Simulation summary

Mn2Fe3Ni5 in P4/mmm was studied in AM05 (remark: doubtful: it includes the strain energy of another functional's geometry), where its ΔHf equals 0.00 eV/atom.

Within HSE06, Ti3Sn in Pm-3m (under biaxial strain of -2.4% in the (110) plane) is found to have a volume of 17.2 A^3/atom.

Within GGA-PBEsol, BeMg4Te5 in I-4 is found to have a direction-averaged hole mass mh (harmonic mean) of 0.377 m_0, a polycrystalline shear modulus in the Voigt-Reuss-Hill approximation of 14.81 GPa, a Young's modulus (Voigt–Reuss–Hill average) of 39.59 GPa, an elastic stiffness constant C11 of 56.28 GPa and an elastic stiffness constant C12 of 29.96 GPa.

WRh3 in I4/mmm was studied in HSEsol, where its transverse acoustic velocity vT in polycrystalline form equals 3.496 km s⁻¹ and its θD from the mean sound velocity equals 485.5 K.